* ordered CdTe0.75Se0.25 (R3m): DFT (PBE) density of states within about 0.2 eV of the Fermi level 0.387 states/eV per atom
* GeBiInTe4 (I-4m2): DFT (PBEsol) density of states within about 0.2 eV of the Fermi level 0.383 states/eV per atom
* ordered Ge0.75Sn0.25 (P2_1/m), +1.6% biaxial strain in the (001) plane, other dimensions held: r2SCAN meta-GGA density of states within about 0.2 eV of the Fermi level 0.084 states/eV per atom, energy relative to the unstrained cell 5.214 meV/atom, mean in-plane stress, positive in tension 2.191 GPa
* InSb (C2/m): PBEsol+D3(BJ) density of states within about 0.2 eV of the Fermi level 0.514 states/eV per atom, mean Fermi velocity 11.52 10⁵ m/s
* MgCu3PdV3 (P4mm), on the lattice of V3PdCu3Zn: DFT (PBE) density of states within about 0.2 eV of the Fermi level 0.580 states/eV per atom
* AsAlNSb (P3m1), on the lattice of InAlNSb: DFT-LDA density of states within about 0.2 eV of the Fermi level 0.334 states/eV per atom
* SnHfSe4, 2D sheet, on the lattice of HfSnS4: LDA (VWN) density of states within about 0.2 eV of the Fermi level 0.204 states/eV per atom
* Ni4PtFe (P3m1): r2SCAN meta-GGA density of states within about 0.2 eV of the Fermi level 1.097 states/eV per atom, spin polarisation near the Fermi level -73.35 %, largest spin moment on one atom 2.871 μB
* NaLiNb2Se6 (R32), at 1.5 GPa: DFT (PBE) density of states within about 0.2 eV of the Fermi level 0.203 states/eV per atom
* CdPt6Li (P4/mmm): DFT (PBEsol) density of states within about 0.2 eV of the Fermi level 0.714 states/eV per atom
* MoNbN2 (P-6m2): DFT (PBE) density of states within about 0.2 eV of the Fermi level 0.477 states/eV per atom, mean Fermi velocity 3.733 10⁵ m/s
* NbZrPb2O6 (Fm-3m): DFT (PBE) density of states within about 0.2 eV of the Fermi level 0.380 states/eV per atom